First-principles data

compound  system  functional  remark  N-C bond length (min) [Å]  d$_{max}$(N–C) [Å]  N–Al bond length [Å]  accepted H-bond length (H···acceptor, O donor) [Å]  Δz above the uppermost heavy atom of the adsorbate-free surface [Å]
amorphous SiO$_{2}$ with 4.1 OH groups/nm²  N atom (bonded to 2 C and Al; accepting an H bond from O) of intact adsorbed Al(NMe2)3, coverage 0.69 per nm²  r²SCAN+rVV10  one small patch, and a learned potential made the glass; the surface is metastable, as it has a lower form; at best metastable, as a reacted form is lower  1.46  1.47  1.86  1.54  0.3